Calculated properties

1. Pca2₁ Hf₀.₅Zr₀.₅O₂ with 6.25% Ti on the cation sites, (001) film, -3% biaxial strain, one Hf₁₅Zr₁₅Ti₂O₆₄ SQS: r²SCAN+rVV10 (remark: not checked against measurements) mean static permittivity (at fixed strain) 22.2, static permittivity normal to the film (at fixed strain) 24.2, mean optical permittivity 5.05, static permittivity along the long axis a (at fixed strain) 19.5, static permittivity along b (at fixed strain) 23.0, static permittivity along the polar axis c (at fixed strain) 24.2
2. wurtzite GaN doped with 8.33% Dy on the cation sites, fully relaxed, single Ga₄₄Dy₄N₄₈ SQS: LDA (remark: not checked against measurements) static permittivity perpendicular to c (at fixed strain) 10.27, static permittivity along c (at fixed strain) 11.68
3. H/Ru(0001) (1 ML, fcc hollow), surface Ru atom (bonded to 2 H and 9 Ru; level with the adsorbate-free surface's top heavy atom; one of 2 alike) beside reacted Mo(NMe2)4 (turned into C8H25MoN4 (with H from the slab, on Ru)), adsorbed at a surface density of 0.99 × 10¹⁴ per cm²: RPBE ΔSCF on r²SCAN+rVV10 geometries (remark: its lab check passed, but had no case like this; other products may be lower) core-level Ru 3d5/2 binding energy (from the Fermi level, calibrated to one measured line) 279.69 eV, core-level Ru 3d5/2 binding-energy shift (relative to the substrate's own line) -0.31 eV
4. aqueous cleavage of the Sc-N bond of Sc(OH)2(H2O)-NHSc(OH)2(H2O) (a cluster model of ScN) by H2O2 (keeping its O-O bond), 1 M etchant, 3 more waters treated explicitly, bond from the metal to the incoming group forms first: PBE0-D3(BJ)/SMD//B3LYP-D4 (remark: this method missed its lab check; the metal has fewer neighbors than in many solids, so may react far more easily than its film; the metal may hold too few waters; ωB97M-V's barriers on metals are below measured ones; forms with a further bridge, which can be much lower, were left out) Gibbs energy barrier at 25 °C (largest rise from the reactants or any minimum reached first) 56.9 kJ/mol, log10 of the Eyring rate per bond in s⁻¹ (25 °C, 1 mol/L of etchant) 2.8
5. diffusion of the Al vacancy along the Σ5 (310)[001] symmetric tilt grain boundary in CsCl-type RhAl: RPBE (remark: not checked against measurements) segregation energy from the same defect in bulk RhAl (negative if bound) -0.15 eV
6. the gas-phase dissociative ionization e⁻ + PtI → Pt + I⁺ + 2 e⁻: PBE0-D3(BJ)//ωB97X-D3(BJ) (remark: not checked against measurements; includes a large, rough spin-orbit shift; a ground state's spin is unsure) thermochemical threshold energy at 0 K 12.95 eV
7. gaseous TiF2, name: titanium difluoride: ωB97X-D3(BJ) zero-point energy 0.091 eV
8. substitutional defect Sb_W in an unsupported 2H-WSe₂ sheet one monolayer thick: HSE (remark: a lower bound, as the guest's own compounds aren't counted; not checked against measurements) formation energy when neutral (W-rich, with Sb from solid Sb) 5.02 eV, formation energy when neutral (Se-rich, with Sb from solid Sb) 3.08 eV
9. low-density a-InGaZnO₄ (ρ = 4.75 g/cm³), O atom (bonded to 1 In and 2 Ga; 2.78 Å from the defect) at interstitial H (charge -1; as a hydroxyl; nearest metals Zn at 2.3 Å, In at 2.6 Å, In at 2.7 Å, In at 2.8 Å and Ga at 2.9 Å): r²SCAN (remark: not checked against measurements; a learned potential made the glass; metals trap two of the electrons, and in HSE06 such forms are almost never as stable as charge +1; includes a lasting rearrangement of the glass; without the cell's charged background, about 0.2 eV higher per unit of positive charge; with the core hole its sign may differ) initial-state O 1s binding-energy shift (relative to its element's mean in the defect-free film) 0.38 eV, initial-state O 1s binding-energy shift (relative to the same atom without the defect) -0.11 eV
10. CH₂CHC(O)CHCCC_ads on iridium (211): optB88-vdW//rev-vdW-DF2 (remark: the same calculation in rev-vdW-DF2 missed its lab check) formation energy (against CH4(g), H2O(g) and H2(g)) 7.28 eV
11. amorphous 3:1:2 indium-gallium-zinc oxide, O atom (bonded to 2 In, 1 Ga and 1 Zn; 4.00 Å from the defect) at interstitial H (charge +1; as a hydroxyl; nearest metals In at 2.6 Å, In at 2.7 Å, In at 2.7 Å, Zn at 2.9 Å and Ga at 3.0 Å): r²SCAN (remark: not checked against measurements; a learned potential made the glass; the structure isn't a minimum in HSE06; without the cell's charged background, about 0.2 eV higher per unit of positive charge; with the core hole its sign may differ) initial-state O 1s binding-energy shift (relative to its element's mean in the defect-free film) -0.19 eV, initial-state O 1s binding-energy shift (relative to the same atom without the defect) 0.00 eV
12. one Al atom on free-standing monolayer 1H-MoTe2 with one Te vacancy in the upper face, at the transition state for passing through: r²SCAN+rVV10 height above the sheet's mid-plane -2.51 Å, Bader charge of Al 1.67 e, Hirshfeld moment of Al 0.19 μB, net spin moment 1 μB, shortest Al-Te distance 2.50 Å, shortest Al-Mo distance 2.72 Å
13. the product complex of the gas-phase protolysis RhCp(CO)2 + HI → RhI(CO)2 + CpH, singlet: ωB97X-D3(BJ) H-C distance (bond that the reaction forms) 1.10 Å, H-C Mayer bond order (bond that the reaction forms) 0.92
14. densified amorphous SiO2, one Kr atom, at one cell's bottleneck, in a ring of 9 Si and 9 O atoms, centred 2.16 Å from the nearest atom of the undisturbed glass, closest contact Kr to O 2.62 Å: transition-state theory on r²SCAN+rVV10 (remark: not checked against measurements; the glass is a bond-switching model; uncertain by an order of magnitude or more; a real film may be far more permeable) log10 of the permeability in mol/(m s Pa) (that cell's, dilute gas, 25 °C) -66.9, log10 of the permeability in mol/(m s Pa) (that cell's, dilute gas, 200 °C) -47.6, log10 of the permeability in mol/(m s Pa) (that cell's, dilute gas, 400 °C) -37.8, log10 of the permeability in mol/(m s Pa) (that cell's, dilute gas, 900 °C) -27.8
15. reaction AlH3(N(CH3)3)* → AlH3* + N(CH3)3* on Al-terminated γ-TiAl(110): r²SCAN+rVV10//rev-vdW-DF2 (remark: the same calculation in rev-vdW-DF2 missed its lab check; the slab's lower magnetic state isn't used) activation barrier from the adsorbed reactant 1.14 eV, energy of the transition state relative to the gas-phase reactant -1.02 eV
16. I atom elimination from AsH₂I upon gas-phase electron capture to leave the AsH₂⁻ anion: CCSD(T)//ωB97X-D3(BJ) (remark: not checked against measurements) thermochemical threshold energy at 0 K 0.75 eV
17. fluorinated (1̄11) facet of m-HfO₂ carrying 18.3 F per nm², recoil ejection of O from the surface, kick 25° from the outward normal at a random open azimuth to the O atom, which has 3 O-Hf bonds to the surface and lies 1.84 Å below the highest atom, 1.31 nm² cell at 0 K: PBEsol on r²SCAN geometries (remark: not checked against measurements) frozen-atom removal energy (to take neutral O far away with every atom frozen) 10.17 eV
18. interstitial H at the (211) twin boundary in C11b MoSi₂, 0.85 nm² per solute atom: RPBE (remark: not checked against measurements) Rice-Wang change in the work of separation per solute atom (negative if embrittling) (solute at its most stable site on either fracture surface) -0.94 eV
19. reaction RhCp(CO)2* → Rh(CO)2* + (Cp)* on Si-terminated MnP-type RhSi(011) (axes b < a < c): harmonic transition-state theory on rev-vdW-DF2 (remark: this method missed its lab check on barriers; the saddle is mainly another motion than the bond's breaking) log10 of the forward rate constant in s⁻¹ (200 °C) 8.8, log10 of the forward rate constant in s⁻¹ (300 °C) 9.3, log10 of the forward rate constant in s⁻¹ (400 °C) 9.7, log10 of the backward rate constant in s⁻¹ (300 °C, per site at unit coverages) -0.2, log10 of the reaction probability per collision from the gas (300 °C) 0.0
20. monoclinic P21/c ZrO₂ doped with 12.5% Ge on the cation sites, fully relaxed, single Zr₂₈Ge₄O₆₄ SQS: LDA (remark: not checked against measurements; the monoclinic phase is strongly distorted) shortest edge of the pseudocubic cell 5.059 Å, middle edge of the pseudocubic cell 5.078 Å, longest edge of the pseudocubic cell 5.288 Å
21. Ga₂O₃ (amorphous), O atom (bonded to 3 Ga at 1.87 to 2.02 Å), quenched structure 1, no defects: HSE06 on r²SCAN geometries (remark: such values missed their lab check; a learned potential made the glass) quadrupole coupling C_Q of ¹⁷O 4.44 MHz
22. a-Ta₂O₅ slab with 4.7 surface OH per nm², tricarbonyl(trimethylenemethane)ruthenium adsorbed on a full inhibitor layer of (dimethylamino)trimethylsilane (bound by SiMe3(NMe2) + H* → SiC3H9* + C2H7N; 3.9 per nm²), 1.27 nm² supercell: optB88-vdW//r²SCAN+rVV10 (remark: not checked against measurements; one patch of a glass that a learned potential made; the slab has a lower form) molecular adsorption energy (negative if bound) -0.73 eV
23. bare monoclinic ZrO2(-111), C atom (bonded to 2 H and 2 C; one of 2 alike) of intact adsorbed Ru(EtCp)2, coverage 0.75 per nm²: r²SCAN+rVV10 shortest bond length C-H 1.09 Å, longest bond length C-H 1.10 Å, shortest bond length C-C 1.50 Å, longest bond length C-C 1.53 Å, height above the adsorbate-free surface's top heavy atom 4.1 Å
24. interstitial Zn in a-SiCN:H with 21 at.% H, net charge 0, mean of per-cell minimum-energy sites: r²SCAN+rVV10 on r²SCAN geometries (remark: not checked against measurements; the glass is a bond-switching model; the guest binds to a flaw of the glass in some cells) solution energy (against bulk Zn) -0.31 eV, solution energy (against a free Zn atom) -2.00 eV
25. Mo3B2 in P4/mbm: RPBE (remark: not checked against measurements) Fermi surface area summed over both spins 33.9 Å⁻², mean Fermi velocity 5.54 ×10⁵ m/s, density of states at the Fermi level 0.499 states/(eV atom)
26. wurtzite AlN, substitutional Mg impurity at the Al site adjacent to interstitial H, energetically preferred configuration in each charge state: HSEsol (remark: not checked against measurements) transition level above valence band (+1/0) 0.09 eV, pressure coefficient of the transition level's height above the valence band (+1/0) -4 meV/GPa, pressure coefficient of the transition level's depth below the conduction band (+1/0) 46 meV/GPa
27. substitutional N on the O site in amorphous In-Zn-O (In:Zn = 5:1), at an O site with original In–O bond lengths of 2.08, 2.13, 2.17 and 2.27 Å: HSE (remark: a learned potential made the glass; not checked against measurements, and a related check on crystals missed; one site in one model) reaction energy of filling the O vacancy (negative if favourable) (from ½N2, charge 0 when empty and -1 when filled, Fermi level at the conduction band minimum) 0.95 eV, reaction energy of filling the O vacancy (negative if favourable) (from ½N2, charge +2 when empty and -1 when filled, Fermi level at the conduction band minimum) 1.77 eV
28. bare β-Si3N4(10-10), surface Si atom (bonded to 4 N; 0.7 Å below the surface's top heavy atom; one of 12 alike): r²SCAN ΔSCF on r²SCAN+rVV10 geometries (remark: its lab check passed, but had no case like this) core-level Si 2p3/2 binding energy (from the vacuum level, calibrated to one measured line) 106.92 eV, core-level Si 2p3/2 binding-energy shift (relative to the substrate's own line) -0.47 eV, initial-state part of the Si 2p3/2 shift (relative to the substrate's own line) -0.56 eV, final-state (screening) part of the Si 2p3/2 shift (relative to the substrate's own line) 0.09 eV
29. fluorinated silicate glass (SiOF) containing 7 at.% F (Si₃₆F₈O₆₈ cell), reaction Si-O + H2 → Si-H + H-O of one molecule with one Si-O bond, at one 1.63 Å bond picked for a low product, with the attacked Si bonded to 4 O, and the leaving O to 2 Si at an angle of 123° to the bond, with the molecule beside it, before it reacts: r²SCAN+rVV10 (remark: the glass is a bond-switching model) distance from the attacked Si to the leaving O 1.63 Å, distance from the attacked Si to the molecule's attacking H 3.07 Å, distance from the molecule's attacking H to the transferred H 0.74 Å, distance from the leaving O to the transferred H 2.84 Å
30. zinc-blende AlSb, interstitial Ni, uncharged: HSE distance from Ni to Al (the 3 nearest Al) 2.51 Å, stretching force constant between Ni and Al (the 3 nearest Al) 1.3 eV/Å², distance from Ni to Sb (the 3 nearest Sb) 2.60 Å, stretching force constant between Ni and Sb (the 3 nearest Sb) 2.6 eV/Å²
31. Si0.5Ge0.5(100), with OH on each dimer's Si and H on its Ge, on alternate sides of the row, reaction O-H* + SiMe3(NMe2) → O-SiMe3* + HNMe2 (SiMe3(NMe2) = (dimethylamino)trimethylsilane), 1.22 nm² slab cell, gas phase at 10 Pa: transition-state theory on r²SCAN+rVV10 (remark: this method missed its lab check on sticking probabilities; one random arrangement of the alloy) log10 of the net rate per site in s⁻¹, ignoring competing reactions (150 °C) 0.6, log10 of the net rate per site in s⁻¹, ignoring competing reactions (250 °C) 0.1, log10 of the net rate per site in s⁻¹, ignoring competing reactions (350 °C) -0.3, log10 of the net rate per site in s⁻¹, ignoring competing reactions (450 °C) -0.6
32. 3C-SiC in F-43m, Cd on Si's site, with the pure elements as reservoirs: r²SCAN with HSE06 band edges (remark: not converged with the cell's size; not checked against measurements) formation energy with Fermi level in mid gap 6.20 eV, most stable charge with Fermi level in mid gap 0.00 e